Simulation summary

BaSn(PO4)2 in C2/m, (11-2) surface, ending in O over O and 2 O, from the bulk band edges; r2SCAN; EA: 3.17 eV
O2SrTl2 in R-3m; r2SCAN+rVV10; theoretical bandgap in the monolayer limit: 2.64 eV; theoretical monolayer band gap with spin-orbit coupling: 2.56 eV
C12H24MgO2 in P-1, (1 1 1) surface, outermost layer H (out of H6C3), subsurface H, H2C (out of H8C5), H6C4 (out of H8C5), H, H5C3 (out of H6C3) and HO; r2SCAN+rVV10; theoretical surface electronic gap: 0.00 eV
Cu2HgS2SiTe2 in C2, Cu-site Fe (Fe_Cu); r2SCAN with HSE06 band edges; zero-phonon line for hole capture in charge state 0: 0.82 eV; relaxation energy for hole capture in charge state 0: 0.12 eV; Eem (radiative h⁺ capture, initial charge 0): 0.70 eV; spectral width of the emission at room temperature (h⁺ capture, initial q = 0): 0.19 eV
CuGaSeTe in Cc, neutral vacant Te site (Va_Te), under tellurium-rich conditions; r2SCAN+rVV10; formation energy before relaxation: 3.77 eV; change in total magnetic moment: 0.0 μ_B
AcBrI2 in Cmcm; r2SCAN+rVV10; E_exf: 12.4 meV/Å²; exfoliation energy: 71 meV atom⁻¹; depth of the monolayer valence band maximum below the vacuum level: 6.69 eV; single-layer electron affinity: 3.12 eV
Y2NiIr4Si3 in P-4m2, (100) surface, ending in YNiIr2Si over YIr2Si2 and, on the other side, ending in YIr2Si2 over YNiIr2Si; r2SCAN; average surface energy: 2.01 J/m²; average of the principal surface stresses (mean of both faces, tension positive): 2.0 N/m
cubic O3Sc2, interstitial Na atom (Na_i); HSE06 (remark: further charges may be stable); zero-phonon line for hole capture in charge state 0: 5.11 eV; relaxation energy for hole capture in charge state 0: 1.10 eV; mean phonon energy ħω for hole capture at q = 0: 61 meV; lower bound on the HR factor for hole capture at charge 0: 18.1; classical NMP hole-capture barrier (initial charge state 0): 3.64 eV; Eem (radiative h⁺ capture, initial charge 0): 4.01 eV
chalcopyrite InAlAs2 in I-42d, interstitial Al, in the growth that favours it most; r2SCAN+rVV10 with HSE06 band edges; defect formation energy of the +3 charge state for EF at the valence band edge: 0.74 eV; defect formation energy of the +2 charge state for EF at the valence band edge: 1.44 eV; defect formation energy of the +1 charge state for EF at the valence band edge: 2.40 eV; defect formation energy of the 0 charge state for EF at the valence band edge: 3.94 eV; defect formation energy of the -2 charge state for EF at the valence band edge: 7.82 eV
Al4LaPd in Cmcm, (1 0 0) surface, outermost layer Al4LaPd, subsurface Al4LaPd; r2SCAN; work function φ: 3.96 eV
Ba2BiIrO6 in P-1, (1 0 0) surface, outermost layer half a plane of Bi, subsurface O, from the bulk band edges; HSE06; EA: 2.48 eV
In2Se3TeZn in P1, Te-site F (F_Te); r2SCAN+rVV10 with HSE06 band edges; zero-phonon energy for electron capture at a centre of charge 0: 0.92 eV; relaxation energy E_rel (electron capture, initial charge 0): 0.99 eV; mean phonon energy of the q → q − 1 electron-capture transition with q = 0: 14 meV; lower-bound Huang-Rhys factor for capture of an electron by the defect with charge 0: 71.1; classical barrier for nonradiative electron capture in the 0 charge state: 0.00 eV
AgAlGeO4 in I-4, (1 1 2) surface, outermost layer half a plane of O, subsurface 2 O and AgAlGe, from the bulk band edges; HSE06; valence band maximum below the vacuum level: 8.24 eV
CaO5Ti2 in Pbam; r2SCAN; volume: 11.8 Å³ per atom
O8Sn3Ti in Immm, (0 1 1) surface, outermost layer 2 O, subsurface TiSn and, on the other side, outermost layer 2 O, subsurface 2 Sn; r2SCAN; average surface energy: 1.31 J/m²; average of the principal surface stresses (mean of both faces, tension positive): 1.3 N/m
Cu6Hg3As4S12 in R3, S vacancy, site 9b at 0.11 0.34 0.72, in the growth that favours it most; r2SCAN with HSE06 band edges; formation energy with the Fermi level at midgap: 0.72 eV